Calculated properties

crystal; symmetry; system; theory; remark; electron affinity (EA) [eV]
monoclinic Sn4HfS9Se; Cm, #8; nanosheet, 2-layer-thick film; DFT-LDA; -; 5.76
monoclinic CoPS (cobalt phosphosulfide); P21/c, #14; (010) surface plane, 13.4 Å thick film; HSE06 hybrid DFT; -; 4.47
orthorhombic Bi2SnBa2; Cmc21, #36; (100) surface plane, 7.0 Å thick film; HISS; doubtful; 2.70
Mo2S3Se; Pmc21; sheet, 3 layers; DFT-LDA; doubtful; 5.15